Computed values

Compound & Space group & System & Method & Remark & Result \\
\hline
TaSiC$_{2}$ & P3m1 & - & PBEsol & - & DOS near E$_{F}$ (about ±0.2 eV) 0.280 states/eV per atom; shear modulus (VRH average) 91.52 GPa; Young's modulus E in the Hill approximation 240.4 GPa; elastic stiffness coefficient c$_{11}$ 379.9 GPa; elastic stiffness coefficient c$_{12}$ 112.4 GPa; elastic stiffness coefficient c$_{13}$ 135.4 GPa \\
InGa6AlN8 & Pm & neutral N vacancy (site 8 of 8), 32-atom cell & PBEsol & - & average displacement of first-nearest-neighbor atoms away from the defect site -0.026 Å; largest displacement of a host atom 0.119 Å \\
Sc$_{4}$SeTe$_{4}$S & - & two-dimensional crystal & PBE & doubtful: the cell and its end members may not have kept one structure & mixing energy relative to isostructural Sc$_{4}$SeTe$_{5}$ and Sc$_{4}$SeS$_{5}$ sheets 13.85 meV/atom \\
GaAlNP & P3m1 & (11$\bar{2}$0) surface plane, t$_{film}$ = 6.9 Å & WC & - & ionization energy 5.24 eV \\